* titanium (Ti) [P63/mmc], Mg_Ti at the prismatic ⟨a⟩ edge dislocation, dislocation with 1/3⟨11-20⟩ Burgers vector on the (1-100) slip plane, line sense along [0001], supercell length 9.2 Å per defect along the line: DFT (PBEsol) nearest-neighbor distance of Mg at the dislocation core 2.76 Å, Löwdin charge on Mg at the dislocation core 1.02 e, distance r from the core center, most stable site 5.2 Å, excess Voronoi volume of the lowest-energy site, evaluated in the undecorated dislocation core 4.2 %
* amorphous phase of InGaZnO4 (3 K/ps quench), H atom (of a hydroxyl; nearest O at 0.984 and 1.74 Å; its O has Zn at 1.99 Å (which has 5 O), Zn at 2.00 Å (4 O), In at 2.24 Å (7 O)) at interstitial H (charge -1; as a hydroxyl; nearest metals Ga at 2.4 Å, Zn at 2.5 Å, Zn at 2.6 Å, In at 2.7 Å and In at 2.8 Å): LAK on r2SCAN geometries (remark: such values missed their lab check, which had only other elements; a learned potential made the glass; metals trap two of the electrons, and in HSE06 such forms are almost never as stable as charge +1; includes a lasting rearrangement of the glass) C_Q (e²qQ/h) of ²H 0.225 MHz, quadrupolar asymmetry parameter η_Q 0.03
* polar Pca2₁ phase of Hf0.5Zr0.5O2 with 6.25 cat.% Ca and compensating vacancies on 3.12% of O sites, film orientation (001), -2% biaxial strain, Hf15Zr15Ca2O62 simulation cell, one quasi-random structure: r2SCAN+rVV10 cell volume divided by the number of cation sites 32.95 Å³, mean polar displacement of the anions from their fluorite sites 0.274 Å, average in-plane stress (positive = tensile, negative = compressive) -9.2 GPa
* NCHCHN on the Al/Ni-terminated (110) surface of NiAl: rev-vdW-DF2 nearest-neighbour N_ads–Al_surf distance 1.91 Å, nearest-neighbour N_ads–Ni_surf distance 2.03 Å, N–C bond distance in the adsorbate 1.38 Å, C–H bond distance in the adsorbate 1.09 Å, internal C-C bond length of the adsorbate 1.39 Å
* SiO2 on Si(111), Si dangling bond (backed by three Si, a centre of the Pb family) near the interface, 0.9 Å into the Si from interface 2: DFT (r2SCAN) (remark: one site in one model; shallow levels aren't counted) stable defect charge at E_F − E_V = 0, with E_V that of Si 0.00 e, thermodynamically stable charge state for E_F at the Si CBM -1 e
* gas-phase dissociative ionization e⁻ + ZnEt(NEtMe) → Zn(NEtMe) + C2H5⁺ + 2 e⁻: r2SCAN-D4//ωB97X-D3(BJ) (remark: not checked against measurements) thermochemical threshold at 0 K 11.05 eV
* amorphous In-Ga-Zn oxide (In:Ga:Zn = 2:1:1), In atom (bonded to 4 O; to 5 O without the defect; 2.58 Å from the defect) at an O vacancy (charge 0; the missing O was bonded to 3 In and 1 Zn; nearest metals In at 1.8 Å, In at 2.0 Å, Zn at 2.1 Å, In at 2.6 Å and Ga at 3.3 Å): LAK on r2SCAN geometries (remark: such values missed their lab check, which had only other elements; a learned potential made the glass) C_Q(¹¹⁵In) -199 MHz
* clean (110) surface of RuAl, O atom (bonded to C, and to Ru of the surface; one of 2 alike) of intact adsorbed CO2, coverage = 1.00/nm2: RPBE ΔSCF on r2SCAN+rVV10 geometries (remark: not checked against measurements) ΔE_B(O 1s) relative to C-bonded O in CO2 gas with the surface's pre-adsorption work function added -5.92 eV
* fluorine-passivated wurtzite ZnO(10-10) with 11.9 fluorine atoms per nm², ligand transfer F* + SnCl4 → Cl* + SnFCl3, which hands Cl to a top Zn atom (originally bonded to 4 F and 1 O), 1.34 nm² surface cell: ωB97M-V//r2SCAN+rVV10 (remark: not checked against measurements; the surface is metastable, as it has a lower form) adsorption energy of the unreacted molecule (negative = exothermic) -0.94 eV, ΔE_rxn (separated reactants → separated products) -0.22 eV, reaction energy with products still adsorbed, relative to the separated reactants -1.26 eV, product desorption energy 1.04 eV
* reaction of MoO2Br2 with HCl to form MoO2BrCl and HBr in the gas phase: transition-state theory with Eckart tunneling on PW6B95-D3(BJ)//ωB97X-D3(BJ) (remark: the same calculation in ωB97M-V missed its lab check on rates) log10 k_HPL at 100 °C (k in cm³/molecule/s) -21.6, log10 k_HPL at 200 °C (k in cm³/molecule/s) -19.8, log10 k_HPL at 300 °C (k in cm³/molecule/s) -18.7, log10 k_HPL at 400 °C (k in cm³/molecule/s) -17.8
* non-polar orthorhombic HfO2 (space group Pbcn) doped with 6.25 cat.% Si, epitaxially strained to the (001) plane of the polar phase at -1% biaxial strain, in its own lowest-energy orientation, single Hf30Si2O64 SQS: r2SCAN+rVV10 (remark: not checked against measurements) smallest pseudocubic lattice constant 4.938 Å, pseudocubic lattice parameter b_pc, with a_pc ≤ b_pc ≤ c_pc 5.217 Å, longest pseudocubic axis 5.555 Å
* oxygen vacancy in amorphous indium–zinc oxide (In:Zn atomic ratio 5:1), averaged over sites: HISS + transition-state theory with r2SCAN prefactors (remark: a learned potential made the glass; not checked against measurements) log10(rate/s⁻¹) at T = 100 °C, vacancy migration by the lowest-barrier single hop, charge +2 4.9, log10(rate/s⁻¹) at T = 250 °C, vacancy migration by the lowest-barrier single hop, charge +2 7.0, log10(rate/s⁻¹) at T = 400 °C, vacancy migration by the lowest-barrier single hop, charge +2 8.3
* amorphous WO3 with 4.1 OH/nm² (model of the native oxide on W), reaction Mo(NtBu)2(NMe2)2 → Mo(NtBu)2(NMe2)* + NMe2* (Mo(NtBu)2(NMe2)2 = bis(tert-butylimido)bis(dimethylamido)molybdenum), at a gas pressure of 10 Pa, in a 1.46 nm² simulation cell: transition-state theory on rev-vdW-DF2//r2SCAN+rVV10 (remark: this method missed its lab check on sticking probabilities; a lower path may exist; one patch of a glass that a learned potential made; the product can fall back, so it assumes a further step that takes 1 s; with estimated vibrations) log10 of the site-normalised net rate (s⁻¹) at 150 °C, parallel reactions not considered -5.0, log10 of the site-normalised net rate (s⁻¹) at 250 °C, parallel reactions not considered -7.5, log10 of the site-normalised net rate (s⁻¹) at 350 °C, parallel reactions not considered -9.2, log10 of the site-normalised net rate (s⁻¹) at 450 °C, parallel reactions not considered -10.3
* HZO (HfZrO4) [Pc], In diffusing interstitially, an ordered alloy, path: the lowest for long-range travel along one line, charge +1: DFT (r2SCAN) (remark: a rival form or path lies close; not checked against measurements) ΔV_m (> 0 if the migration barrier rises under compression) 5.0 Å³, slope of migration energy vs. tensile biaxial strain in the (001) plane -182 meV/%, change in migration barrier per unit tensile strain, uniaxial stress along [100] -152 meV/%
* hydrogen-passivated Si0.5Ge0.5(100)-(2×1) surface with a single H on every dimer atom, PCl3 adsorbed, 1.22 nm² supercell: transition-state theory on HSE06-D3(BJ)//r2SCAN+rVV10 (remark: not checked against measurements; one random arrangement of the alloy) decadic logarithm of the molecular desorption rate constant in s⁻¹ at 150 °C 11.3, decadic logarithm of the molecular desorption rate constant in s⁻¹ at 250 °C 12.2, decadic logarithm of the molecular desorption rate constant in s⁻¹ at 350 °C 12.7, decadic logarithm of the molecular desorption rate constant in s⁻¹ at 450 °C 13.1
* non-crystalline In–Ga–Zn oxide with [In]:[Ga]:[Zn] = 2:2:1, Ga atom (bonded to 4 O; 3.27 Å from the defect) at interstitial H (charge +1; as a hydroxyl; nearest metals Ga at 2.4 Å, In at 2.6 Å, In at 2.7 Å, In at 3.0 Å and Ga at 3.3 Å): DFT (r2SCAN) (remark: not checked against measurements; a learned potential made the glass; includes a lasting rearrangement of the glass; without the cell's charged background, about 0.2 eV higher per unit of positive charge; with the core hole its sign may differ) initial-state Ga 1s core-level binding energy shift relative to the Ga average in the defect-free film 0.00 eV, initial-state ΔBE(Ga 1s) vs. the same atom without the defect -0.08 eV
* unsupported 5-cation-layer (111) slab cleaved from ferroelectric o-ZrO2 (Pca21), c as the polar axis, lateral cell dimensions optimized, areas of the unrelaxed slab, no adsorbates: r2SCAN+rVV10 (remark: not checked against measurements) avg. O bond length (O CN = 2, positive polar face) 2.02 Å, average net atomic charge (Bader) of oxygen with 2 cation neighbors at the polarization's positive face -1.28 e, avg. O bond length (O CN = 3, positive polar face) 2.17 Å, average net atomic charge (Bader) of oxygen with 3 cation neighbors at the polarization's positive face -1.34 e, avg. O bond length (O CN = 4, positive polar face) 2.22 Å, average net atomic charge (Bader) of oxygen with 4 cation neighbors at the polarization's positive face -1.36 e
* Cl/Si(100)-(2×1) (1 ML, one Cl per dimer atom), C atom (in CF2; bonded to 2 F, and to 2 Si of the surface) of reacted CF2 (inserted into a surface Si-Si bond), coverage = 0.85/nm2: r2SCAN ΔSCF on r2SCAN+rVV10 geometries (remark: not checked against measurements; other products may be lower) ΔE_B(C 1s) relative to C bound to 2 F in CF2(g) -5.30 eV, C 1s initial-state shift vs. C bound to 2 F in CF2(g) -0.88 eV, final-state effect on the C 1s core-electron binding energy shift from C bonded to 2 F in gaseous CF2 -4.42 eV
* clean Mo(110), reaction Zr(NMe2)4 → Zr(NMe2)3* + NMe2* (Zr(NMe2)4 = tetrakis(dimethylamido)zirconium), at a gas pressure of 10 Pa, in a 1.12 nm² simulation cell: transition-state theory on optB88-vdW//r2SCAN+rVV10 (remark: r2SCAN+rVV10 missed its lab check on sticking probabilities; a higher saddle may lie on the way; crowded by its periodic images) log10 of the surface reaction rate constant relative to the adsorbed state, k in s⁻¹, T = 250 °C 8.9
* H-containing amorphous SiBCN (8 at.% H, simulated as Si28B24N54C8H10), one CH4 molecule, one cell's permeation bottleneck, inside a 4 Si/3 B/7 N ring, center 1.54 Å from the nearest original glass atom position, tightest contact 1.56 Å from H to B: r2SCAN+rVV10 (remark: not checked against measurements; the glass is a bond-switching model; for the intact gas, which may also react with the glass; counted from a lower form of the glass) diffusion barrier (highest point on the lowest-barrier path through the glass, relative to the lowest-energy site) 4.97 eV
* van der Waals stack of 3 H-phase MoTe2 sheets in the order AbA, BaB, AbA, site letters run upward through the stack, cations lowercase and anions uppercase: HSE06 on r2SCAN+rVV10 geometries (remark: not checked against measurements) computed electronic band gap 1.4 eV
* amorphous Ga-Zn oxide (Ga:Zn = 5:1), O atom (neighbours Ga at 1.84 Å (which has 3 O), Ga at 1.86 Å (4 O), Zn at 1.87 Å (4 O); 2.96 Å from the defect) at an O vacancy (charge 0; the missing O was bonded to 3 Ga; nearest metals Ga at 1.5 Å, Ga at 1.6 Å, Ga at 2.2 Å, Ga at 3.4 Å and Ga at 3.7 Å): DFT (r2SCAN) (remark: not checked against measurements; a learned potential made the glass; with the core hole its sign may differ) initial-state O 1s core-level binding energy shift relative to the O average in the defect-free film -0.02 eV, initial-state ΔBE(O 1s) vs. the same atom without the defect -0.38 eV
* non-crystalline In–Ga–Zn oxide with [In]:[Ga]:[Zn] = 3:1:2, O atom (bonded to 2 In, 1 Ga and 1 Zn; 3.83 Å from the defect) at an O vacancy holding one H (charge +1; as H on metal; the missing O was bonded to 1 In and 3 Zn; nearest metals Zn at 2.0 Å, In at 2.1 Å, Zn at 2.4 Å, Zn at 2.5 Å and Zn at 3.4 Å): LAK on r2SCAN geometries (remark: such values missed their lab check; a learned potential made the glass) ¹⁷O NMR quadrupolar coupling parameter C_Q 2.83 MHz
* the reaction CuO(dmap)* → Cu(dmap)* + O* on Cu(111), dmap: 1-dimethylamino-2-propoxide: rev-vdW-DF2 (remark: this method puts whole depositions too far uphill) reaction energy with each species adsorbed separately 0.20 eV